Simulation summary

crystal, symmetry, case, method, remark, result
(103) ThNi₂Ge₂ surface, "I4/mmm, No. 139", -, DFT (r2SCAN), "on (103), nearest to Ni", r2SCAN E_act for surface dissociation of H₂ (gas-phase initial state) 0.19 eV; r2SCAN E_act for H₂_ads dissociation 0.37 eV; E_TS for H₂ dissociation in r2SCAN 0.19 eV; dissociative chemisorption energy of H₂ with fragments on neighbouring sites at the r²SCAN level 0.08 eV
Ti4N5, I4/m, (001) surface, DFT (r2SCAN), "on (001), nearest to N and Ti", r2SCAN E_act for surface dissociation of H₂ (gas-phase initial state) 0.50 eV; r2SCAN E_act for H₂_ads dissociation 0.59 eV; E_TS for H₂ dissociation in r2SCAN 0.50 eV; dissociative chemisorption energy of H₂ with fragments on neighbouring sites at the r²SCAN level 0.15 eV
TiAu5Cd, Cm, (001) surface, DFT (r2SCAN), "on the Au side of (001), nearest to Au", r2SCAN E_act for surface dissociation of H₂ (gas-phase initial state) 0.43 eV; E_TS for H₂ dissociation in r2SCAN 0.34 eV; dissociative chemisorption energy of H₂ with fragments on neighbouring sites at the r²SCAN level 0.13 eV
LaAlSi2, P-3m1, (0001) surface, DFT (r2SCAN), -, r2SCAN E_act for surface dissociation of H₂ (gas-phase initial state) 0.81 eV; E_TS for H₂ dissociation in r2SCAN 0.81 eV; dissociative chemisorption energy of H₂ with fragments on neighbouring sites at the r²SCAN level 0.25 eV